interstitial H at the Σ5 (310)[001] symmetric tilt grain boundary in fcc Cu (one H atom per 0.20 nm² of boundary, pulled along its normal at 0 K with the lateral lattice held, 40-site bicrystal 3.6 Å across at its narrowest with boundaries 12 Å apart, strain counted from the clean bicrystal's length, tension positive) was studied in PBEsol (remark: not fully relaxed), where its tensile stress at 18% strain equals 11.7 GPa, its tensile stress at 21% strain equals 11.5 GPa and its tensile stress at 24% strain equals 11.8 GPa.